compound; space group; system; functional; remark; average outward movement of the atoms coordinating the defect site [angstrom]; largest displacement of a host atom [angstrom]
gallium(III) phosphide (GaP); -; neutral Ga vacancy (V_Ga), cell size N_atoms = 32; DFT (PBE); -; -0.099; 0.099
CuAu-ordered copper indium diselenide; -; neutral Se vacancy (V_Se), cell size N_atoms = 32; r2SCAN meta-GGA; -; 0.062; 0.589
Li6SbAsO8; P2; neutral Li vacancy (site 3 of 6), 32-atom cell; DFT (PBEsol); -; 0.062; 0.085
silicon diselenide (SiSe₂); Ibam, orthorhombic; neutral Si vacancy (V_Si), cell size N_atoms = 36; PBE+D3(BJ); -; -0.395; 0.746
HfSnS₄; P3̄m1, trigonal; neutral S-on-Hf antisite defect (S_Hf), cell size N_atoms = 24; rev-vdW-DF2; -; -0.034; 0.216
MgCdZn₂S₄; P3m1, trigonal; neutral Cd vacancy (V_Cd), (0001)-oriented, in-plane biaxial strain of +1.5%, supercell size 32 atoms; DFT (PBEsol); -; -0.133; 0.170
SnSi4Ge5; Cm; neutral Ge vacancy (site 3 of 5), 30-atom cell; DFT (PBEsol); -; -0.527; 2.135
Ga2Al4PAs5; P3m1; neutral As vacancy (site 2 of 5), 36-atom cell; DFT (PBEsol); -; -0.314; 0.420
CdZnSeTe; R3m; neutral Zn-on-Te antisite, 28-atom cell; DFT (PBE); -; -0.022; 0.189
Ba₂NbSnO₆; P4/mmm, tetragonal; neutral Ba vacancy (V_Ba), cell size N_atoms = 30; DFT (PBE); -; 0.074; 0.251
BSbO₄; I4̄, tetragonal; neutral Sb vacancy (V_Sb), cell size N_atoms = 24; r2SCAN meta-GGA; -; 0.443; 0.754
GaBSb₂; R3m, rhombohedral; neutral Sb vacancy (V_Sb) (next to 3 B and 1 Ga), cell size N_atoms = 28; r2SCAN meta-GGA; -; -0.826; 2.909
spinel MnCr2S4; Fd-3m; neutral Mn vacancy, 28-atom cell; DFT (PBE); not the ground state; 0.008; 0.084
InGaAlSb₃; Imm2, orthorhombic; neutral In vacancy (V_In), cell size N_atoms = 30; DFT (PBEsol); -; -0.456; 0.496
Sn₃GeO₈; C2/m, monoclinic; neutral Sn vacancy (V_Sn) (site 2 of 2), cell size N_atoms = 36; DFT (PBEsol); -; 0.089; 0.188
CuSn₃O₄; Pmm2, orthorhombic; neutral Sn vacancy (V_Sn) (site 2 of 2), cell size N_atoms = 32; PBE+D3(BJ); -; 0.064; 0.207
Hg8S3Se3Te2; P3m1; neutral Hg vacancy (site 8 of 8), 48-atom cell; DFT-LDA; -; -0.137; 0.482
Nb₂Se₃; P1̄, triclinic; neutral Se vacancy (V_Se) (5-fold site), cell size N_atoms = 30; DFT (PBE); -; 0.099; 0.191
Ti3Ta3Ru4Cu2; P-3m1; neutral Ru vacancy (8-fold site), 36-atom cell; r2SCAN meta-GGA; -; -0.107; 0.173
InAlPAs; R3m, rhombohedral; neutral Al vacancy (V_Al), -1.5% biaxial strain in the (0001) plane of the ordered structure, 28-atom supercell; DFT (PBEsol); -; -0.583; 2.188
RuNi₃Si₈; Cmmm, orthorhombic; neutral Si vacancy (V_Si) (next to 2 Ni, 2 Ru and 6 Si), cell size N_atoms = 24; DFT (PBE); -; -0.008; 0.105
Cu₂InAlO₄; Pnnm, orthorhombic; neutral In vacancy (V_In), cell size N_atoms = 32; DFT (PBE); -; 0.094; 0.105
HgZnTe₂; P4̄m2, tetragonal; neutral Te vacancy (V_Te), cell size N_atoms = 32; DFT (PBE); -; -0.099; 0.892
Nb₅CN₄; I4/m, tetragonal; neutral N vacancy (V_N), cell size N_atoms = 30; DFT (PBEsol); -; -0.101; 0.178
VMoN₂; P6₃/mmc, hexagonal; neutral Mo vacancy (Vac_Mo), cell size N_atoms = 32; DFT (PBE); -; 0.007; 0.081
Nb₃Te₄; P6₃/m, hexagonal; neutral Te vacancy (V_Te) (6-fold site), cell size N_atoms = 28; r2SCAN meta-GGA; -; 0.026; 0.082
Hf₂Nb₃WN₆; P3m1, trigonal; neutral W vacancy (V_W), cell size N_atoms = 48; DFT (PBE); -; 0.089; 0.120
zirconium silicon sulfide (ZrSiS); P4/nmm, tetragonal; neutral S-on-Si antisite defect (S_Si), cell size N_atoms = 24; r2SCAN meta-GGA; -; 0.027; 0.082
LiSiNO; Pca21; neutral Li-on-Si antisite, 32-atom cell; DFT (PBE); -; 0.186; 0.329
YScIn₂Al₂N₆; P3m1, trigonal; neutral Al vacancy (V_Al) (site 2 of 2), cell size N_atoms = 36; DFT (PBEsol); -; 0.175; 0.204
WMoSe₃Te; P3m1, trigonal; neutral W vacancy (V_W), cell size N_atoms = 24; rev-vdW-DF2; -; -0.003; 0.357
bismuth indate (BiInO₃); R32, rhombohedral; neutral In vacancy (V_In), cell size N_atoms = 30; DFT (PBEsol); -; 0.327; 0.453